Calculated properties

LAK on r²SCAN geometries run on amorphous In-Zn oxide (In:Zn = 1:3), O atom (bonded to 1 In and 3 Zn at 1.99 to 2.11 Å), defect-free, quenched sample 2 (remark: such values missed their lab check; a learned potential made the glass) finished: electric quadrupole coupling constant C_Q of the O-17 nucleus = 1.44 MHz
scalar-relativistic r²SCAN run on single gas-phase pair of neutral H and Al atoms, pair energy minus the sum of the isolated-atom energies, lowest state found (remark: not checked against measurements) finished: interatomic potential energy U(r) at r = 0.6 Å = 33.18 eV, interatomic potential energy U(r) at r = 0.7 Å = 20.88 eV, interatomic potential energy U(r) at r = 0.8 Å = 12.51 eV, interatomic potential energy U(r) at r = 0.9 Å = 6.874 eV, interatomic potential energy U(r) at r = 1 Å = 3.116 eV, interatomic potential energy U(r) at r = 1.1 Å = 0.645 eV
ωB97M-V without VV10//ωB97X-D3(BJ) run on gaseous Pd(CO)3, name: tricarbonylpalladium (remark: not checked against measurements) finished: orientationally averaged static electronic polarizability = 11.5 Å^3
CCSD(T)//ωB97X-D3(BJ) run on gaseous WSF3, name: trifluorosulfidotungsten (remark: not checked against measurements) finished: ionization energy without geometry relaxation = 8.77 eV, adiabatic IP = 7.96 eV, vertical electron affinity = 1.51 eV, adiabatic electron affinity = 2.41 eV, vertical electron detachment energy of the anion = 3.10 eV
transition-state theory on optB88-vdW//r²SCAN+rVV10 run on amorphous Si3N4 with 4.3 NH2 and 4.3 NH per nm², reaction Mo(CO)6 → Mo(CO)5* + CO at a full inhibitor layer of acetic acid (bound by AcOH + NH2* → C2H3O2* + NH3; 4.3 per nm²), 1.16 nm² cell, gas at 10 Pa (remark: not checked against measurements; its edge-sharing tetrahedra may be unusually reactive; one patch of a glass that a learned potential made; the slab has a lower form; with estimated vibrations) finished: common logarithm of the net per-site reaction rate in s⁻¹ at 150 °C, competition from other reactions ignored = -14.9, common logarithm of the net per-site reaction rate in s⁻¹ at 250 °C, competition from other reactions ignored = -12.1, common logarithm of the net per-site reaction rate in s⁻¹ at 350 °C, competition from other reactions ignored = -10.2
RPBE ΔSCF on r²SCAN+rVV10 geometries run on bare (0001)-oriented ruthenium surface, N atom (bonded to 3 F, and to Ru of the surface) of intact adsorbed NF3, adsorbed at an areal density of 0.99/nm² (remark: its lab check passed, but had no case like this; at best metastable, as a reacted form is lower) finished: N 1s core-level binding energy relative to EF (calibrated against one experimental peak) = 404.20 eV
a collision-limit estimate on ωB97M(2)//PBE0-D3(BJ) run on gas-phase reaction Sn(NH2)2(NMe2)2 → Sn(NH2)2(NMe2) + NMe2 (remark: not checked against measurements) finished: common logarithm of an upper bound on the high-pressure-limit rate constant in s⁻¹ at 200 °C = -7.5, common logarithm of an upper bound on the high-pressure-limit rate constant in s⁻¹ at 300 °C = -2.6, common logarithm of an upper bound on the high-pressure-limit rate constant in s⁻¹ at 400 °C = 0.8
rev-vdW-DF2 run on atomic B adsorbate/tetragonal MoSi2(112) (Si-terminated) (remark: the surface itself rearranges; an adsorbed atom has sunk below the surface) finished: minimum bond length from adsorbed-species boron to surface silicon = 2.01 Å, minimum bond length from adsorbed-species boron to surface molybdenum = 2.44 Å
r²SCAN run on S substituting for Si at the coincidence interface of tetragonal MoSi2(110) with Ru(0001), minimum-energy site, one solute / 1.24 nm², 7:19 surface supercell match, θ = 4.2°, Ru strains 1.6% and 1.3% (remark: an idealized interface, with no sites tried inside the Ru) finished: shortest S-Ru distance from the solute = 2.37 Å, shortest S-Mo distance from the solute = 2.49 Å, shortest S-Si distance from the solute = 2.63 Å, atoms-in-molecules (AIM) charge of the S solute atom = -0.89 e, S solute Voronoi volume = 13.6 Å^3
r²SCAN-D4//ωB97X-D3(BJ) run on gas-phase dissociative ionization e⁻ + ReO2(OMe) → ReO2⁺ + OCH3 + 2 e⁻ (remark: not checked against measurements; a ground state's spin is unsure) finished: thermodynamic threshold (T = 0 K) = 13.88 eV
scalar-relativistic PBE0 run on single gas-phase pair of neutral N and Cl atoms, pair energy minus the sum of the isolated-atom energies, lowest state found (remark: not checked against measurements) finished: interatomic potential energy U(r) at r = 1.4 Å = -2.268 eV
PBEsol run on 1L-GeSe in the SnS-type phase, -2% strain in the AC direction, ZZ lattice constant fixed, relaxed from a polar geometry (remark: not checked against measurements) finished: valence band edge referenced to the upper vacuum level = -4.202 eV, CBM energy referenced to the top-surface vacuum level = -3.426 eV
HSE06 on r²SCAN geometries run on non-crystalline In–Ga–Zn oxide with [In]:[Ga]:[Zn] = 2:2:1, O atom (bonded to 2 In and 2 Zn at 1.92 to 2.30 Å), undefected host, quenched structure no. 8 (remark: such values missed their lab check; a learned potential made the glass) finished: electric quadrupole coupling constant C_Q of the O-17 nucleus = 2.75 MHz
r²SCAN+rVV10 run on single adsorbed Ir atom on Ir(111) surface-alloyed with Ru to 25% of the top layer (remark: this method missed its lab check on metal adatoms; the added element's arrangement is assumed) finished: adatom adsorption energy, E_ads = E(slab+atom) − E(slab) − E(atom) = -5.510 eV
PBE0-D4//rev-vdW-DF2 run on solid Ga(CH2tBu)2(acac) (CH2tBu has SMILES CC(C)(C)[CH2-]), molecular solid, space group: P-1, formula units per primitive cell: 2, packing: hypothetical, from the In analog (remark: the same calculation in rev-vdW-DF2 missed its lab check on differences between like compounds) finished: E_sub (no ZPE or thermal corrections) = 97.0 kJ mol⁻¹, molar enthalpy of sublimation at T = 298 K, taken as the electronic sublimation energy minus 2RT = 92.1 kJ mol⁻¹, D4 dispersion correction to the static sublimation energy = 110.7 kJ mol⁻¹
HSE06 on r²SCAN+rVV10 geometries run on P21/c HfO2 with 6.25% of the cations replaced by Gd, charge-balanced by O vacancies at 1.56% site concentration, in-plane lattice fixed to the polar phase's (001) plane at -1% biaxial strain, most stable orientation of this phase, one Hf30Gd2O63 special quasirandom structure (remark: not checked against measurements; 4f levels left out) finished: computed electronic band gap (counting any defect levels) = 5.45 eV